Within HSE06, orthorhombic KBaBiUO7 (Ama2) is found to have a calculated E_g of 2.8 eV. monoclinic MgMo5O8 (P2_1/c) was studied in r2SCAN, where its calculated E_g equals 0.3 eV. Within HSE06, orthorhombic SrCuScTe3 (Cmcm) is found to have a calculated E_g of 0.9 eV. Within HSE06, LaScSe3 (Pnma) is found to have a calculated E_g of 2.3 eV. monoclinic scandium aluminate (ScAlO3) (C2/m) was studied in r2SCAN, where its calculated E_g equals 4.8 eV. Within HSEsol, orthorhombic SrZn(CN2)2 (Ccce) is found to have a calculated E_g of 4.9 eV. rhombohedral Cs2Ni3HfTe6 (R-3m) was studied in HSE06, where its calculated E_g equals 0.9 eV. Within r2SCAN, cubic In3Se4 (Fd-3m) is found to have a calculated E_g of 0.0 eV. Experimentally, In3Se4 (phase not stated) has an optical gap of 0.55 eV (approximate, self-doped n-type). Within HSE06, monoclinic Cs4Hg3Zn3Ge2Se12 (C2) is found to have a calculated E_g of 1.7 eV. Within HSE06, monoclinic Si3P4 (C2/m) is found to have a calculated E_g of 0.8 eV. monoclinic CuGeSiP3 (Cm) was studied in HSE06, where its calculated E_g equals 0.4 eV. Within HSE06, tetragonal ZnGa2SiAs4 (I-42m) is found to have a calculated E_g of 1.7 eV. Within r2SCAN, monoclinic aluminium oxide (Al2O3) (Cm) is found to have a calculated E_g of 4.3 eV. Experimentally, Al2O3 (phase not stated) has a band gap of 8.7 eV (approximate value). monoclinic Ta(AsO3)(TeO3) (P2_1) was studied in DD-RSH-CAM with spin-orbit coupling, where its calculated E_g equals 5.6 eV. Within HSE06, rhombohedral Mo8BS16Br3 (R32) is found to have a calculated E_g of 1.7 eV. trigonal PbHgSe2 (P3m1) was studied in r2SCAN+rVV10, where its calculated E_g equals 0.7 eV. Bi2O3 (Fd-3m) was studied in DD-RSH-CAM with spin-orbit coupling, where its calculated E_g equals 4.3 eV. Experiment gives Bi2O3 (P21/c) a band gap of 2.8 eV (approximate). orthorhombic SmPN2 (Pmmn) was studied in GW (G₀W₀@r2SCAN) (remark: 4f levels left out), where its calculated E_g equals 2.2 eV. CuPt2O3 (Cccm) was studied in HSE06, where its calculated E_g equals 2.2 eV. Within r2SCAN, rhombohedral barium selenite (BaSeO3) (R3m) is found to have a calculated E_g of 3.2 eV. cubic TaWReBe (F-43m) was studied in r2SCAN, where its calculated E_g equals 0.0 eV. tetragonal BeSiB2P4 (I-4) was studied in GW (G₀W₀@r2SCAN), where its calculated E_g equals 1.9 eV. Within HSE06, rhombohedral InC3Te (R-3m) is found to have a calculated E_g of 0.1 eV. monoclinic Y2Co3Al9 (C2/c) was studied in r2SCAN, where its calculated E_g equals 0.0 eV.